First-principles data

Task: estimate the r²SCAN-D4//ωB97X-D3(BJ) result for gaseous IrI(CO)3 (name: tricarbonyliodoiridium) (remark: not checked against measurements; probably a little low, as the bonds to iodine come out too short).
Answer: EA (vertical) 1.58 eV and anion vertical detachment energy 2.39 eV

Task: estimate the r²SCAN result for Mg on Zn's site next to Sn on In's site in InGaZnO4 (space group P2/m) (Ga and Zn ordered in rows, charge +1, on the In site with 6 O at 2.17 to 2.23 Å) (remark: such values missed their lab check, which had only other elements).
Answer: In 3d EB(defective) − EB(pristine) in the initial-state picture for an atom 2.9 Å from the defect centre 0.43 eV, In 3d EB(defective) − EB(pristine) in the initial-state picture for an atom 3.0 Å from the defect centre 0.43 eV, Ga 2p EB(defective) − EB(pristine) in the initial-state picture for an atom 4.1 Å from the defect centre 0.28 eV, Ga 2p EB(defective) − EB(pristine) in the initial-state picture for an atom 4.7 Å from the defect centre 0.26 eV and Zn 2p EB(defective) − EB(pristine) in the initial-state picture for an atom 4.8 Å from the defect centre 0.27 eV

Q: What does LC-ωPBE-D3(BJ)/SMD//B3LYP-D4 give for the process CH3C(O)OOH + GeH2F(GeH3) → CH3COOH + GeH2F(OGeH3) in the aqueous phase (undissociated solutes at 1 mol L⁻¹ in pure water, no explicit solvent molecules) (remark: checked against only a few measurements)?
A: The ΔrG(25 °C) is -369.9 kJ/mol.

Q: What does HSE06-D3(BJ)//r²SCAN+rVV10 give for the reaction O-H* + Si(OEt)4 → O-Si(OEt)3* + EtOH (first ligand exchange) on hydroxylated monoclinic HfO2(-111), with 2.3 terminal OH and 2.3 bridging OH per nm² (1.31 nm² cell) (remark: r2SCAN+rVV10 missed its lab check on barriers)?
A: The forward reaction barrier from the adsorbed state is 0.67 eV, the ETS − E(separated reactants) is -2.00 eV, the reverse activation energy from the adsorbed products is 0.69 eV and the overall reaction barrier, maximum energy rise from any state to a subsequent state, including product desorption is 0.90 eV.

Task: estimate the PBE0-D3(BJ)//ωB97X-D3(BJ) result for the gas-phase DI channel e⁻ + Si(O)H → 2e⁻ + SiO⁺ + H (remark: not checked against measurements).
Answer: thermochemical reaction threshold ΔE(0 K) 12.45 eV

Task: estimate the ωB97M-V/C-PCM//B3LYP-D4 result for the aqueous cleavage of the Ti-N bond of Ti(OOH)(OH)2-NHTi(OH)3 (a cluster model of titanium nitride in peroxide) by HO2⁻ (keeping its O-O bond) (explicit solvation by 3 further H2O, 1 mol dm⁻³ etchant, mechanism in which the metal first coordinates the new ligand) (remark: this method missed its lab check; the metal has fewer neighbors than in many solids, so may react far more easily than its film; the metal may hold too few waters; ωB97M-V's barriers on metals are below measured ones; forms with a further bridge, which can be much lower, were left out).
Answer: Gibbs energy of activation at 25 °C taken as the largest increase from the reactants or any preceding minimum 34.5 kJ/mol and log10 k (Eyring, per bond, k in s⁻¹, 25 °C, 1 M etchant) 6.7

Q: What does LC-ωPBE-D3(BJ)/SMD//B3LYP-D4 give for the aqueous cleavage of the Si-N bond of Si(OH)3-NHSiH3 (a cluster model of silicon nitride) by water (helped by acetic acid) (extra explicit waters: 3, etchant: 1 M, mechanism: associative) (remark: this method missed its lab check; ωB97M-V's Si-N barriers are far below those from measured etch rates)?
A: The Gibbs energy of activation at 25 °C taken as the largest increase from the reactants or any preceding minimum is 48.2 kJ/mol and the log10 k (Eyring, per bond, k in s⁻¹, 25 °C, 1 M etchant) is 4.3.

Task: estimate the transition-state theory on rev-vdW-DF2//r²SCAN+rVV10 result for (benzene)(1,3-cyclohexadiene)ruthenium adsorbed on methylated amorphous SiO2 (a model of SiOCH), with 2.8 Si-CH3 and 1.4 OH per nm² (1.45 nm² cell) (remark: not checked against measurements; one patch of a glass that a learned potential made; the slab may have a lower form).
Answer: Arrhenius activation energy for molecular desorption (250 °C) 0.57 eV, log10(k_des/s⁻¹) for molecular desorption at 150 °C 11.3 and log10(k_des/s⁻¹) for molecular desorption at 250 °C 12.6

Task: estimate the harmonic transition-state theory on RPBE//rev-vdW-DF2 result for SiBr3I* → SiBr3* + I* on the Si-terminated tetragonal WSi2(112) surface.
Answer: log10(k_rev/s⁻¹) at 300 °C, per site at unit coverages -3.0 and log10 of the fraction of gas-phase collisions with the surface that lead to reaction at 300 °C -8.3

Q: What does ωB97X-D3(BJ) give for gaseous V(OMe)2⁻ (triplet, anion of: dimethoxovanadium)?
A: The zero-point vibrational energy is 2.226 eV.

Task: estimate the r²SCAN+rVV10 result for parallel-stacked bilayer MoS2 in AbA BcB registry (ε_biaxial = -2%, registry given bottom first, anions in caps) (remark: not checked against measurements).
Answer: transferred electron density Δn (bottom layer → top layer) 1.48 ×10¹² cm⁻²

Task: estimate the RPBE//rev-vdW-DF2 result for the reaction Ta(NH3)Br2* → Ta(HBr)(NH2)Br* on N-terminated ε-TaN(10-11) (remark: this method puts whole depositions too far uphill).
Answer: reaction energy E_rxn, non-interacting separate adsorbates 1.19 eV

Q: What does r²SCAN+rVV10 give for a freestanding (001)-oriented tetragonal ZrO2 (P42/nmc) thin film with a thickness of 6 cation layers (both surfaces with 2 × (2 F in place of one O) per 26 Å² cell each, indexed to a 3.6 Å × 3.6 Å × 5.2 Å cell) (remark: not checked against measurements; it may have no barrier to the lower form; only metastable)?
A: The effective coordination number CN_eff for cation plane 1, starting from the termination with the higher vacuum level is 6.5, the effective coordination number CN_eff for cation plane 2, starting from the termination with the higher vacuum level is 7.3, the effective coordination number CN_eff for cation plane 3, starting from the termination with the higher vacuum level is 6.9, the effective coordination number CN_eff for cation plane 4, starting from the termination with the higher vacuum level is 7.4, the effective coordination number CN_eff for cation plane 5, starting from the termination with the higher vacuum level is 7.0 and the effective coordination number CN_eff for cation plane 6, starting from the termination with the higher vacuum level is 6.5.

Task: estimate the optB88-vdW//rev-vdW-DF2 result for the reaction IrH(PF3)3* → IrH(PF3)2* + PF3* on Ir(111) (remark: the same calculation in rev-vdW-DF2 missed its lab check; the saddle is mainly another motion than the bond's breaking).
Answer: Ea from the adsorbed reactant 0.04 eV

Task: estimate the r²SCAN+rVV10 result for rutile TiO2 with 1 Ti replaced by Ge in a supercell of 8 formula units ((101) epilayer on IrO2 with no strain relaxation, P-1 structure, axes of the rutile prototype) (remark: this method missed its lab check; r2SCAN+rVV10 missed a lab check of how strain shifts anatase's soft mode; undoped rutile TiO2 comes out much too soft).
Answer: soft-mode frequency along the a axis 84 cm^-1, wavenumber of the soft transverse optical phonon polarised along b 84 cm^-1, ω_soft (E ∥ c) 110 cm^-1, soft-mode share of the a-axis lattice permittivity 0.27, ratio of the soft-mode dielectric strength to the ionic permittivity along b 0.12 and c-axis soft-mode contribution normalized to the c-axis ionic dielectric constant 0.40

Task: estimate the r²SCAN result for Na_Te in paratellurite (TeO2) (remark: this charge state isn't settled).
Answer: Bader charge on Na for defect charge state q = +1 0.91 e, Bader charge on Na for defect charge state q = -1 0.90 e and Bader charge on Na for defect charge state q = -3 0.89 e

Q: What does LAK on r²SCAN geometries give for Nb-substituted β-Ga2O3 (C2/m, Nb on Ga sites, Nb/(Nb+Ga) = 4.17 at.%, 1.6×10²¹ cm⁻³) (periodically repeated neutral dopants, site with 6 O neighbors and point symmetry m, r2SCAN lattice constants of the pristine host, no SOC) (remark: not checked against measurements; dopant states pin the Fermi level, so the carrier count is an estimate)?
A: The mean energy of the third-lowest majority-spin Nb d level in the conduction band (above the valence band edge) is 4.85 eV, the bottom of the third-lowest majority-spin Nb d level in the conduction band (above the valence band edge) is 4.78 eV, the top of the third-lowest majority-spin Nb d level in the conduction band (above the valence band edge) is 4.98 eV, the filling of the third-lowest majority-spin Nb d level in the conduction band is 0.0 % and the share on Nb of the third-lowest majority-spin Nb d level in the conduction band is 78 %.

Q: What does HSE give for Si_Y in YAl3N4 (space group Cm) (ordered alloy) (remark: this method missed its lab check)?
A: The maximum stable charge state, q_max is 1 e and the minimum stable charge q_min is 0.00 e.

Q: What does B2GP-PLYP-D3(BJ)//ωB97X-D3(BJ) give for the gas-phase dissociative ionization e⁻ + MoCl3(NEtMe) → MoCl2(NEtMe) + Cl⁺ + 2 e⁻ (remark: not checked against measurements)?
A: The thermochemical reaction threshold ΔE(0 K) is 16.42 eV.

Task: estimate the HSE06 (relaxed in HSE06) result for hydrogen interstitial defect in amorphous In-Ga-Zn oxide of metal composition In:Ga:Zn = 2:1:3 (remark: a learned potential made the glass; probably too shallow; leaves out levels buried in the valence band).
Answer: σ(occupied KS H level) over sites, q = -1 0.19 eV

Task: estimate the r²SCAN-D4//PBE0-D3(BJ) result for the gas-phase reaction dmbd → CH3C(CH2)C(CH2)CH2 + H (dmbd: 2,3-dimethylbutadiene) (remark: not checked against measurements).
Answer: ΔrH(298 K) 355.7 kJ/mol

Q: What does harmonic transition-state theory on r²SCAN+rVV10//rev-vdW-DF2 give for the reaction H2O* → OH* + H* on Al-terminated RuAl(100) precovered with 20.5 O per nm² (1.07 nm² cell) (remark: the same calculation in rev-vdW-DF2 missed its lab check on clean surfaces' barriers; the surface itself rearranges; an adsorbed state may be short-lived; the layer rearranges into a higher form than its reference, and a lower one may exist; the layer has a lower arrangement that the search missed; the barrier may be too high, as the path starts above the reactants' lowest state; may include a further rebuilding of the surface)?
A: The log10(k_rev/s⁻¹) at 300 °C, per site at unit coverages is -26.4.

Q: What does RPBE give for V_Rh-Pd_Rh in Rh (minimum-energy geometry along the jump path) (remark: a rival form or path lies close; the same calculation in PBEsol missed its lab check)?
A: The defect relaxation volume is -3.5 Å3.

Q: What does rev-vdW-DF2//r²SCAN+rVV10 give for the reaction Al(CH3)3(g) → Al(CH3)2* + CH3* (dissociative adsorption) at the two atoms of one dimer (bare As and bare As) on clean β2(2×4)-reconstructed GaAs(001) (top dimer, 2.55 nm² surface cell) (remark: not checked against measurements)?
A: The adsorption energy before reaction, E(adsorbed) − E(separated) is -0.87 eV and the reaction energy from separated reactants to product is -1.03 eV.

Task: estimate the r²SCAN-D4//PBE0-D3(BJ) result for the gas-phase reaction Ta(NEt)(NEtMe)3 → Ta(NEt)(NEtMe)2 + NEtMe (remark: not checked against measurements).
Answer: bond-breaking enthalpy at 298 K 354.0 kJ/mol

Task: estimate the HSE result for near-interface regular In–O bond, a-HfO2 on a-In3GaZn2O8 (2.3 Å into the amorphous In3GaZn2O8 from interface 1, total charge 0, reaction: among the atoms of In-O + HF, a step that breaks O-H and forms O-H) (remark: one path at one site in one model; not checked against measurements).
Answer: relative energy of the initial state (zero: separated neutral site and HF gas molecule) -0.10 eV and final-state energy relative to the isolated neutral site and gas-phase HF 0.33 eV

Task: estimate the ωB97M-V//PBE0-D3(BJ) result for the gas-phase reaction Cr(CO)5(py) → Cr(CO)4(py) + CO (py: pyridine) (remark: this method missed its lab check).
Answer: bond-breaking enthalpy at 298 K 143.1 kJ/mol, Gibbs free energy of reaction at 298 K and 1 bar 91 kJ/mol, Gibbs free energy of reaction at 500 K and 1 bar 55 kJ/mol and Gibbs free energy of reaction at 700 K and 1 bar 20 kJ/mol

Task: estimate the RPBE on r²SCAN geometries result for an B atom inserted into amorphous TaN (starting positions at the largest voids, after relaxation, mean over sites) (remark: not checked against measurements; a learned potential made the glass).
Answer: solution energy with respect to elemental bulk B 0.58 eV

Q: What does rev-vdW-DF2 give for the formation of Al(N(CH3)2)* and F* from Al(N(CH3)2)F* on the IrAl(110) surface terminated by aluminum and iridium?
A: The stretched Al-F bond length in the TS geometry (bond breaking) is 2.47 Å, the abs(ν_imag) at the TS, rigid slab is 144 cm^-1, the total net Bader charge of the adsorbed species in the TS geometry is 0.34 e and the ZPE correction to Ea,fwd is -0.04 eV.

Task: estimate the optB88-vdW//rev-vdW-DF2 result for the surface reaction PF2_ads → PF_ads + F_ads on NiSi(010) terminated by both Ni and Si atoms (axis convention b < a < c) (remark: not checked against measurements).
Answer: reaction energy E_rxn, non-interacting separate adsorbates -1.28 eV

Task: estimate the r²SCAN+rVV10 result for NF3/β-Si3N4(0001) with 6.0 NH2 and 6.0 NH per nm² (associative (non-dissociative) adsorption at 0.67 nm⁻²).
Answer: adsorption-induced deformation energy of the surface 0.00 eV, distortion energy of the adsorbate, E_dist,ads 0.01 eV, adsorbate-surface interaction energy relative to the deformed fragments -0.32 eV, Ec^nl contribution to E_ads -0.18 eV, ΔZPE of adsorption 0.02 eV and highest adsorbate harmonic frequency 1006 cm^-1

Task: estimate the r²SCAN on PBEsol geometries result for Al randomly substituted for Rh in RhAl (space group Pm-3m) (concentration 12% on the rhodium sublattice, 6.1 per 100 sites overall).
Answer: estimated relative weight of Rh states in the Fermi-level PDOS 94 % and estimated relative weight of Al states in the Fermi-level PDOS 6 %